Simulation summary

Hg2Cd5STe6 (Cm) by r2SCAN meta-GGA -> calculated minimum direct energy gap 0.569 eV
C8H7SbTe2 (P21), -0.5% biaxial strain parallel to (001) by HSE06+D3(BJ) -> calculated minimum direct energy gap 1.140 eV
Al2PAs (Pmn21), -1.2% uniaxial strain along [010] by HSE06 hybrid DFT -> calculated minimum direct energy gap 2.282 eV, orientationally averaged effective hole mass (harmonic average) 0.403 mₑ
CsSnH (P21/m) by r2SCAN0 -> calculated minimum direct energy gap 2.030 eV